According to DFT (PBEsol), Ca/Si co-substituted wurtzite AlN with cation-site fractions of 8.33% Ca and 8.33% Si ((0001) layer biaxially strained by -2%, one quasi-random Al₄₀Ca₄Si₄N₄₈ structure, one polar domain) (remark: not checked against measurements) has a piezoelectric modulus e33 of 1.20 C/m², a piezoelectric modulus e31 of -0.65 C/m², a piezoelectric modulus e15 of -0.55 C/m² and an e31,f of -1.03 C/m².
According to DFT (r2SCAN), wz-AlN with a cation-site Lu concentration of 16.7% ((0001) layer biaxially strained by -1%, one quasi-random Al₄₀Lu₈N₄₈ structure, one polar domain) (remark: not checked against measurements) has a piezoelectric modulus e33 of 1.55 C/m², a piezoelectric modulus e31 of -0.70 C/m², a piezoelectric modulus e15 of -0.38 C/m² and an e31,f of -1.31 C/m².
According to DFT (r2SCAN), polar orthorhombic (Pca21) HfO2 with Mg on 3.12% of the cation sites and compensating vacancies on 1.56% of the O sites ((111) film at +2% biaxial strain, one quasi-random Hf31MgO63 cell, single domain, axis 1 the long one and 3 along the polarization as counted from fluorite) (remark: not checked against measurements) has a piezoelectric modulus e33 of -1.37 C/m², a piezoelectric modulus e31 of -2.95 C/m², a piezoelectric modulus e32 of -1.74 C/m², a piezoelectric modulus e15 of -0.50 C/m² and a piezoelectric modulus e24 of 0.53 C/m².
At the hybrid DFT (HSE06) level, In/Lu co-substituted wurtzite AlN with cation-site fractions of 8.33% In and 8.33% Lu (unstressed single-domain crystal, disorder represented by a single Al₄₀In₄Lu₄N₄₈ quasirandom cell) (remark: not checked against measurements) shows a piezoelectric modulus e33 of 1.57 C/m², a piezoelectric modulus e31 of -0.62 C/m², a piezoelectric modulus e15 of -0.34 C/m² and an e31,f of -1.17 C/m².
According to DFT (PBEsol), wurtzite AlN with Zn on 4.17% of the cation sites and Ta on 2.08% of the cation sites (stress-free, one quasi-random Al45Zn2TaN48 cell, single domain) (remark: not checked against measurements) has a piezoelectric modulus e33 of 1.64 C/m², a piezoelectric modulus e31 of -0.63 C/m², a piezoelectric modulus e15 of -0.34 C/m² and an e31,f of -1.17 C/m².
According to DFT (r2SCAN), ZrO₂ (polar orthorhombic, Pca2_1) co-doped with La on 6.25% and Ti on 3.12% of cation sites, with charge-compensating vacancies on 1.56% of the O sublattice (no applied stress, random alloy modelled by one Zr₂₉La₂TiO₆₃ SQS, single-domain, axis convention: 1 the longest axis, 3 parallel to P on the fluorite-referenced branch) (remark: not checked against measurements) has a piezoelectric modulus e33 of -1.73 C/m², a piezoelectric modulus e31 of -2.36 C/m², a piezoelectric modulus e32 of -2.13 C/m², a piezoelectric modulus e15 of -0.41 C/m² and a piezoelectric modulus e24 of 0.65 C/m².
According to DFT-LDA, wz-Al₀.₆₇Sc₀.₃₃N with a cation-site La concentration of 16.7% (unstressed single-domain crystal, disorder represented by a single Al₂₄Sc₁₆La₈N₄₈ quasirandom cell) (remark: not checked against measurements) has a piezoelectric modulus e33 of 2.35 C/m², a piezoelectric modulus e31 of -0.76 C/m², a piezoelectric modulus e15 of -0.55 C/m² and an e31,f of -2.25 C/m².
According to DFT (PBEsol), polar orthorhombic (Pca21) HfO2 with Tm on 12.5% of the cation sites and compensating vacancies on 3.12% of the O sites (stress-free, one quasi-random Hf28Tm4O62 cell, single domain, axis 1 the long one and 3 along the polarization as counted from fluorite) (remark: not checked against measurements) has a piezoelectric modulus e33 of -0.59 C/m², a piezoelectric modulus e31 of 0.09 C/m², a piezoelectric modulus e32 of -0.97 C/m², a piezoelectric modulus e15 of 0.27 C/m² and a piezoelectric modulus e24 of 0.70 C/m².
At the DFT (PBEsol) level, Ca/Zr co-substituted wurtzite AlN with cation-site fractions of 8.33% Ca and 8.33% Zr ((0001) layer biaxially strained by -3%, one quasi-random Al₄₀Ca₄Zr₄N₄₈ structure, one polar domain) (remark: not checked against measurements) shows a piezoelectric modulus e33 of 1.12 C/m², a piezoelectric modulus e31 of -0.79 C/m², a piezoelectric modulus e15 of -0.63 C/m² and an e31,f of -1.19 C/m².
At the DFT (r2SCAN) level, polar orthorhombic (Pca21) ZrO₂ with La on 6.25% of the cation sites and Ta on 6.25% of the cation sites ((001)-oriented film, ε = 0% (biaxial), one Zr₂₈La₂Ta₂O₆₄ special quasirandom structure, monodomain, x1 along the long cell axis, x3 along P referenced to fluorite) (remark: not checked against measurements) shows a piezoelectric modulus e33 of -1.69 C/m², a piezoelectric modulus e31 of -2.31 C/m², a piezoelectric modulus e32 of -1.86 C/m², a piezoelectric modulus e15 of -0.34 C/m² and a piezoelectric modulus e24 of 0.78 C/m².
At the r²SCAN+rVV10 level, polar orthorhombic (Pca21) Hf₀.₅Zr₀.₅O₂ with Be on 3.12% of the cation sites and compensating vacancies on 1.56% of the O sites ((001)-oriented film, ε = -2% (biaxial), one Zr₁₆Hf₁₅BeO₆₃ special quasirandom structure, monodomain, x1 along the long cell axis, x3 along P referenced to fluorite) (remark: not checked against measurements; functionals disagree widely) shows a piezoelectric modulus e33 of -0.95 C/m².
According to DFT (PBEsol), wurtzite GaN with Li on 8.33% of the cation sites and Ta on 8.33% of the cation sites (stress-free, one quasi-random Ga40Li4Ta4N48 cell, single domain) (remark: not checked against measurements) has a piezoelectric modulus e33 of 0.84 C/m², a piezoelectric modulus e31 of -0.46 C/m², a piezoelectric modulus e15 of -0.22 C/m² and an e31,f of -0.73 C/m².